According to PET-MAD-S 1.6+D3(BJ) (machine-learned potential), ordered Hg0.5Zn0.5S0.5Te0.5 [Cm, #8] has a heat of formation of -0.44 eV per atom.
At the DFT (PBEsol) level, the neutral As vacancy (V_As) in ScYAsSe [R3m, #160] (28-atom cell) shows a D(E) averaged from about 0.4 eV below to about 0.4 eV above E_F of 0.521 states/eV per atom.
According to r²SCAN+SOC, a Ti-on-Zr substitution (Ti_Zr) in CoZr2 [I4/mcm, #140] (1 in 16) has a D(E) averaged from about 0.4 eV below to about 0.4 eV above E_F of 1.043 states/eV per atom.
At the r2SCAN meta-GGA level, a RhMnCaP2(100) slab [I-4m2, #119] (7.9 Å film) shows a D(E) averaged from about 0.2 eV below to about 0.2 eV above E_F of 0.473 states/eV per atom, a spin polarization around the Fermi energy of -10.21 % and a largest single-site spin moment (m_max) of 3.270 Bohr magnetons.
According to HSE06 hybrid DFT, a Zn-on-Pt substitution (Zn_Pt) (site 3 of 4) in AlPt9Nb2 [P4/mmm, #123] (1 in 18) has a D(E) averaged from about 0.4 eV below to about 0.4 eV above E_F of 0.536 states/eV per atom.
According to SevenNet-l3i5 (machine-learned potential), an As-on-Ti substitution (As_Ti) in 1T-titanium(IV) selenide [P-3m1, #164] (1 in 9) (remark: doubtful: it includes the strain energy of another functional's geometry) has a substitution energy of 3.28 eV.
Measurements on undoped GeO2 (rutile, P42/mnm) find a band gap of 4.6 eV. According to HSE06 hybrid DFT, a Co-on-Ge substitution (Co_Ge) in rutile germanium(IV) oxide [P42/mnm, #136] (1 in 16) has a calculated largest spacing between adjacent energy levels near the Fermi level of 1.821 eV, a calculated energy separation between the highest filled and lowest empty states of 1.821 eV, a total spin magnetic moment of the cell of 3 Bohr magnetons and a largest single-site spin moment (m_max) of 2.426 Bohr magnetons.
According to DFT-LDA, a Sb-on-Ge substitution (Sb_Ge) in AlTi4GeC2 [P-6m2, #187] (1 in 4) has a D(E) averaged from about 0.4 eV below to about 0.4 eV above E_F of 0.413 states/eV per atom.
At the r²SCAN+rVV10 level, the (110) surface of IrCoGa2 [P4/mmm] (6.3 Å film) shows an electron work function of 4.83 eV.
At the r2SCAN meta-GGA level, Ru2BaO8 [C2/m, #12] shows a shortest interatomic distance of 1.719 angstrom.
According to HSE06 hybrid DFT, neutral antisite W on the Ni sublattice (W_Ni) in NiRuMoW [Pmmm, #47] (32-atom cell) has a D(E) averaged from about 0.4 eV below to about 0.4 eV above E_F of 0.520 states/eV per atom.
According to HSE06 hybrid DFT, a HgMg2Se3(010) slab [Cc, #9] (19.1 Å film) has an average distance from each atom to its closest neighbor of 2.567 angstrom, an extent of the slab's atomic coordinates along the surface normal of 17.28 angstrom and a shortest interatomic distance of 2.504 angstrom.
According to r2SCAN meta-GGA, a neutral O interstitial in Co7NiB8 [Pm] (32-atom cell) (remark: doubtful: the average over energy may be far from the value at the Fermi level itself, and can even change the other way) has a D(E) averaged from about 0.4 eV below to about 0.4 eV above E_F of 0.359 states/eV per atom.
According to DFT (PBEsol), a HfBaSe3(001) slab [Cmcm, #63] (5.2 Å film) has a calculated band gap of 1.22 eV.
At the DFT-LDA level, a dilithium peroxide(11-20) slab [P-6m2, #187] (9.3 Å film) shows an E_vac − E_VBM of 4.05 eV.
According to rSCAN, a H-on-O substitution (H_O) in Zr3O [R-3c, #167] (1 in 8) has a D(E) averaged from about 0.4 eV below to about 0.4 eV above E_F of 0.574 states/eV per atom.
According to HSE06 hybrid DFT, an Ag2SrSeTe(11-20) slab [P3m1, #156] (6.8 Å film) has a γ_surf of 0.40 J m-2.
According to r²SCAN+rVV10, TaWSSe3 [P-3m1] has a lattice constant a of 3.341 angstrom and a c lattice constant of 25.81 angstrom.
According to r2SCAN meta-GGA, SnAuNiSb [P3m1, #156] has a D(E) averaged from about 0.2 eV below to about 0.2 eV above E_F of 0.412 states/eV per atom and an average Fermi velocity of 7.348 10⁵ m/s.
At the vdW-DF level, a RhMo2Ti2(110) slab [I4/mmm, #139] (8.8 Å film) shows a D(E) averaged from about 0.2 eV below to about 0.2 eV above E_F of 0.862 states/eV per atom.
At the HSE06 hybrid DFT level, an Al-on-Si substitution (Al_Si) (4-fold site) in a sheet of silicon sesquitelluride (1 in 16) shows a calculated largest spacing between adjacent energy levels near the Fermi level of 0.229 eV and a calculated energy separation between the highest filled and lowest empty states of 0.000 eV.
At the DFT-LDA level, a Sc4SbTe3(100) slab [I4/mmm, #139] (14.5 Å film) shows a D(E) averaged from about 0.2 eV below to about 0.2 eV above E_F of 0.659 states/eV per atom.
At the SevenNet-l3i5 (machine-learned potential) level, the (010) surface of GaAlN2 [Cm] (6.3 Å film) shows a γ_surf of 1.89 J m-2.
At the DFT (PBEsol) level, a neutral Ba vacancy (next to 8 Ba, 5 Ga and 2 Ge) in Ba4Ga3Ge [Pmm2] (32-atom cell) shows a D(E) averaged from about 0.4 eV below to about 0.4 eV above E_F of 0.875 states/eV per atom.